Computed values

Ca<sub>3</sub>ReO<sub>6</sub> (calcium rhenium oxide) (P2<sub>1</sub>/c) was studied in r²SCAN, where its net magnetization equals 0.00 μ_B/atom. Within r2SCAN+rVV10, Ca2ZnSbAs (P21/m) is found to have a closest Zn–As contact distance of 2.33 angstrom, a closest Zn–Sb contact distance of 2.63 angstrom and a closest Ca–As contact distance of 2.85 angstrom. intermetallic CaZrTiIr<sub>2</sub> (I-4m2) was studied in r²SCAN, where its position of the reflectivity dip equals 390 nm and its reflectivity at the bottom of the spectral dip equals 39 %. Ca4Pt2Cu (R-3m) was studied in r²SCAN, where its Ca 3d partial density of states at the Fermi level per eV per Ca atom equals 0.28, its Pt 5d partial density of states at the Fermi level per eV per Pt atom equals 0.097 and its Cu 3d partial density of states at the Fermi level per eV per Cu atom equals 0.019. Within r²SCAN, intermetallic Fe<sub>2</sub>Ni<sub>6</sub>Cu (C2/m) is found to have a plasma frequency of 5.92 eV, a r.m.s. Fermi speed of 4.55 ×10⁵ m/s, a figure of merit ρ<sub>0λ</sub> of 9.57 ×10⁻¹⁶ Ω m², a min. plasma freq. of 5.86 eV, a plasma frequency along the direction where it is highest of 6.02 eV and a product of bulk resistivity and mean free path (ρ<sub>0λ</sub>) along the optimal axis of 8.74 ×10⁻¹⁶ Ω m². Within r²SCAN, Mg<sub>2</sub>GaGe (magnesium gallium germanide) (P2<sub>1</sub>/m) is found to have an average Bader volume per Mg atom of 7.0 Å^3, an average Bader volume per Ga atom of 30.7 Å^3 and an average Bader volume per Ge atom of 34.2 Å^3. Within r2SCAN+rVV10, Y<sub>8</sub>PtTe<sub>4</sub>S<sub>3</sub> (R-3m) is found to have a lightness (L*) of 61, a CIE 1976 a* coordinate of 9, a CIELAB b* of 7 and a C* (CIELAB color) of 11. NiMn<sub>3</sub>Sn<sub>2</sub>(PO<sub>4</sub>)<sub>6</sub> (P1) was studied in HSE, where its computed minimum direct band gap equals 1.54 eV and its computed electronic band gap E<sub>g</sub> with SOC included equals 1.52 eV. intermetallic PdPtAg<sub>4</sub> (Pmmm) was studied in r²SCAN, where its Bader partial charge averaged over Pd sites equals -0.19 e, its Bader partial charge averaged over Pt sites equals -0.40 e and its Bader partial charge averaged over Ag sites equals 0.15 e. Dy3CuGeSe7 (P63) was studied in r²SCAN, where its average Bader volume per Dy atom equals 16.7 Å^3, its average Bader volume per Cu atom equals 14.4 Å^3, its average Bader volume per Ge atom equals 14.3 Å^3 and its average Bader volume per Se atom equals 28.7 Å^3. CsRhUSe<sub>3</sub> (cesium rhodium uranium selenide) (Cmcm) was studied in r2SCAN+rVV10, where its DOS(E<sub>F</sub>) (with SOC) equals 0.37 per eV per atom. Within r2SCAN shifted to the HSE06 gap, CaAgF6 (C2/m) is found to have a long-wavelength limit of the optical refractive index n<sub>∞</sub> of 2.10, an electronic part of the relative permittivity (ε<sub>el</sub>) of 4.43, an index of refraction at 589 nm of 2.92, a long-wavelength refractive-index anisotropy of 0.520, a birefringence at 589 nm of 1.730 and a threshold energy for direct absorption of 1 per micrometer of 2.07 eV. RaZr(AsO<sub>4</sub>)<sub>2</sub> (C2/m) was studied in r²SCAN, where its computed electronic band gap equals 4.60 eV. intermetallic Hf<sub>2</sub>Rh<sub>3</sub>Pd<sub>3</sub> (Pmmm) was studied in r²SCAN, where its plasma frequency equals 4.55 eV, its r.m.s. Fermi speed equals 4.04 ×10⁵ m/s, its figure of merit ρ<sub>0λ</sub> equals 10.8 ×10⁻¹⁶ Ω m², its min. plasma freq. equals 4.01 eV, its plasma frequency along the direction where it is highest equals 5.00 eV and its product of bulk resistivity and mean free path (ρ<sub>0λ</sub>) along the optimal axis equals 8.70 ×10⁻¹⁶ Ω m². Within r²SCAN, SbP<sub>2</sub>O<sub>7</sub> (Pna2<sub>1</sub>) is found to have a DOS effective mass m<sub>d</sub>* of the conduction band of 1.5 m_e, an effective DOS N<sub>c</sub> (T = 300 K) of 4.7e+19 cm^-3, an energy separation between the two lowest conduction bands of 0.01 eV, a hole mass of 11 m_e, a m<sub>h</sub>* (DOS) of 9.7 m_e and an effective DOS N<sub>v</sub> (T = 300 K) of 7.6e+20 cm^-3. Na<sub>4</sub>Mn<sub>3</sub>PaSe<sub>8</sub> (sodium manganese protactinium selenide) (R-3m) was studied in r²SCAN, where its mean energy of the filled selenium 4p states measured from the Fermi level equals -2.58 eV.